Computed values

crystal	symmetry	method	result
W2VCN2	Amm2	PBEsol	density of electronic states g(E) within roughly 0.2 eV on either side of the Fermi level 0.346 states/eV per atom; arithmetic mean of the Voigt and Reuss shear moduli 250.6 GPa; E_VRH 616.8 GPa; Drude plasma energy ħω_p averaged over directions 4.377 eV; mean ρ0 × λ over crystal directions 11.94 10⁻¹⁶ Ω m²; Poisson's ratio (Voigt–Reuss–Hill average) 0.231
Rh3CoSe8	R-3m	LDA	density of electronic states g(E) within roughly 0.4 eV on either side of the Fermi level 0.862 states/eV per atom